Calculated properties

Compound; Space group; System; Functional; Remark; Result
CuSb6O8(SO4)2; No. 2; -; r²SCAN+U+rVV10; -; "density 5.09 g/cm³; energy above competing phases 14 meV/atom"
Ca2Mg7As3P3; No. 157; -; DFT (r2SCAN); -; calculated band gap 1.63 eV
LiZnGa3As4; P-42m; -; DFT (r2SCAN); -; "binding energy of a hydrogen-like donor 3.2 meV; orbital radius of a hydrogen-like donor 149.6 Å; static permittivity that screens a point charge 15.1"
B2 YPd(221) slab; -; -; DFT (r2SCAN); -; surface energy 1.20 J/m²
LaMgAgAs2; No. 156; -; DFT (r2SCAN); -; formation energy -1.03 eV per atom
Th8Zn5Ga3Si10(001) slab; No. 38; -; DFT (r2SCAN); -; surface energy 0.94 J/m²
Ca3Ag3Mg4F17; Pmc21; -; hybrid DFT (HSE06); -; calculated band gap 4.49 eV
SrO2; No. 71; -; DFT (r2SCAN); -; "elongation of the equilibrium shape 1.53; flatness of the equilibrium shape 1.04; mean surface energy of the equilibrium shape 0.54 J/m²; formation energy of a 5 nm particle -1.997 eV per atom"
ZrTaPd6; No. 194; -; DFT (r2SCAN); -; bulk modulus 206 GPa
ScCoGe; P-62m; -; DFT (r2SCAN); -; "density 6.26 g/cm³; energy above competing phases 21 meV/atom; states at Fermi level 0.26 per eV per atom"
BaTi6O12; I4/m; -; hybrid DFT (HSE06); the magnetic order is undecided; magnetic moment 0.11 μB per atom
ThTiO4; I41/a; -; DFT (PBEsol); -; "density 7.41 g/cm³; energy above competing phases 31 meV/atom"
Li2PtGa; No. 194; -; DFT (r2SCAN); -; "shear modulus 23.3 GPa; Young's modulus 62.7 GPa"
Cs2Ir9Al7Sb2; P4/nmm; -; r²SCAN+rVV10; -; magnetic moment 0.00 μB per atom
KSn2Sb2; No. 166; -; rev-vdW-DF2; -; volume 33.8 Å³ per atom
Nb5WOs2(11-23) slab; No. 166; -; DFT (r2SCAN); -; surface energy 3.13 J/m²
Ba2Sr4Hf3O10S2; No. 64; -; G0W0@r²SCAN; -; calculated excess of the least direct gap over the band gap by G0W0, before the exciton 0.00 eV
Zr4In2C3; No. 164; -; r²SCAN+rVV10; the magnetic order is undecided; "largest atomic moment 0.05 μB; magnetisation 0.03 T; size of the spin polarisation at Fermi level 3 %"
Mn13Si3; No. 99; -; DFT (r2SCAN); the magnetic order is undecided; magnetic moment 0.00 μB per atom
Sc2Sn3Br12; P21/m; -; DFT (r2SCAN); -; "shear modulus 4 GPa; Young's modulus 11 GPa"
MoGa6Al7Sb7As7; No. 146; -; r²SCAN+rVV10; -; "density 4.75 g/cm³; energy above competing phases 187 meV/atom; cohesive energy 3.47 eV/atom; states at Fermi level 0.09 per eV per atom"
Rb3VO4; P213; -; hybrid DFT (HSE06); -; calculated band gap 5.68 eV
La3TaSe3S4(11-20) slab; No. 173; -; DFT (r2SCAN); -; surface energy 0.55 J/m²
NbO2; Pna21; (110) surface; DFT (r2SCAN); -; surface energy 1.16 J/m²
Mg3CoO4; No. 221; neutral oxygen-site vacancy (V(O)), O-rich chemical potentials; r²SCAN+U; -; formation energy 6.35 eV
IrCu17P9(100) slab; No. 119; -; DFT (r2SCAN); -; surface energy 1.00 J/m²
SrPoO3(110) slab; No. 19; -; DFT (r2SCAN); -; surface energy 0.51 J/m²
Li2WO4·H2O; No. 9; -; DFT (r2SCAN); -; "depth of the self-trapped electron's level 2.79 eV; electron self-trapping energy 1.25 eV; depth of the level of an electron self-trapped on W 2.79 eV"
Y11Al23Ge2N36; No. 1; -; r²SCANh; -; calculated band gap 2.13 eV
Co8Rh; I4/mmm; dilute Cu solute; DFT (r2SCAN); -; "heat of solution of Cu 0.31 eV; heat of solution of Cu at saturation 0.31 eV; change of volume by one atom of Cu -3.4 Å³; excess of the heat at saturation over that from the element 0.00 eV"
CoNi2Ga3; No. 164; non-spin-polarized; DFT (r2SCAN); -; volume 11.8 Å³ per atom
PaAlC2; No. 156; -; DFT (r2SCAN); -; "density 7.82 g/cm³; energy above competing phases 235 meV/atom; cohesive energy 6.48 eV/atom"